Q: What does r2SCAN+rVV10 give for Ta2WSb (P4_2/mmc, #131)?
A: The magnetization M is 0.00 μ_B/atom.